Simulation summary

| Crystal | Symmetry | Functional | Result | experimental value |
|---|---|---|---|---|
| tetragonal Th3Ga2 (201) | No. 127 | PBE | surface energy 1.09 J/m2 | - |
| tetragonal LiHS | No. 129 | r2SCAN+rVV10 | formation energy -0.84 eV/atom | LiHS (phase not stated): formation enthalpy -254.4 kJ/mol |
| trigonal Am2O3 | No. 164 | r2SCAN | formation energy -3.19 eV/atom | Am2O3 (phase not stated): formation enthalpy -1690.4 kJ/mol, or -3.504 eV/atom (298 K) |
| trigonal CaY2CF4 | No. 164 | r2SCAN | volume 14.3 Å³/atom | - |